Computed values

Ba1 Mg1 O4 Ti1 in I-4 by r2SCAN => crystal density 3.83 g cm⁻³, decomposition energy ΔEd (compound minus competing phases) 144 meV/atom, atomisation energy per atom 5.96 eV atom⁻¹
Br3 Pb1 Rb1 in Pnma by r2SCAN+rVV10 => crystal density 5.11 g cm⁻³, atomisation energy per atom 3.13 eV atom⁻¹
Br2 Sr1 in C2/m by r2SCAN => crystal density 3.73 g cm⁻³, decomposition energy ΔEd (compound minus competing phases) 20 meV/atom, atomisation energy per atom 3.89 eV atom⁻¹; vs experimental value: Br2 Sr1 (P4/n): density 4216 kg/m³ (297 K), cohesive energy 271.8 kcal/mol, or 3.929 eV per atom (298 K)
K2CoO3 in C2/m by r2SCAN+U => crystal density 2.90 g cm⁻³, decomposition energy ΔEd (compound minus competing phases) 32 meV/atom